1. BaCoRuGe2 (I-4m2, tetragonal): r²SCAN cell volume per atom 20.5 A^3/atom
2. KHg2InSe4 (I222, orthorhombic): r2SCAN+rVV10 cell volume per atom 30.1 A^3/atom
3. Rb3Pu(PO4)2 (C2/m, monoclinic): r2SCAN+U cell volume per atom 16.9 A^3/atom
4. Na2RuH2F8 (C2/m, monoclinic): r²SCAN cell volume per atom 11.3 A^3/atom
5. CaIn2Te4 (I-4, tetragonal): r2SCAN+rVV10 cell volume per atom 36.3 A^3/atom
6. Mn2MoO6 (P42/mnm): r2SCAN+U cell volume per atom 10.3 A^3/atom
7. MnNpCl5 (C2/c): r2SCAN+U+rVV10 cell volume per atom 31.0 A^3/atom
8. Ag2Nb3TeS6 (Amm2, orthorhombic): r²SCAN cell volume per atom 19.8 A^3/atom
9. NaCd2MoF8 (Cmmm, orthorhombic): r2SCAN+U cell volume per atom 14.7 A^3/atom
10. AcMnAsO6 (P312, trigonal): r2SCAN+U cell volume per atom 12.8 A^3/atom
11. YNi5Al (Pnma, orthorhombic): r²SCAN cell volume per atom 13.2 A^3/atom
12. BaSrMnZn2As2O2 (I4mm, tetragonal): r²SCAN cell volume per atom 18.5 A^3/atom